diamond-cubic Ge, Ga_Ge-N_Ge complex, at the measured lattice, charge 0, atom: Ge with 1 N at 2.08 Å and 3 Ge at 2.50 to 2.52 Å, 2.1 Å from the defect; r2SCAN ΔSCF (remark: such values missed their lab check; one k-point can split like atoms by about 0.3 eV); initial-state contribution to the Ge 2p core-level shift relative to the perfect crystal 0.56 eV